Simulation summary

compound; case; theory; remark; estimated asymptotic outward kinetic energy of H2O for an initial recoil energy of 1.048 eV [eV]
OH-bearing amorphous SiO2 in reconstructed form, with HF added at 4.1 per nm²; recoil ejection of H2O from the surface, outward-normal kick to the whole H2O, not covalently bound to the surface, H topmost, 1.45 nm² surface cell at 0 K; r²SCAN molecular dynamics; "not checked against measurements; may be off, as the trajectory didn't conserve energy well; a learned potential made the glass"; 0.02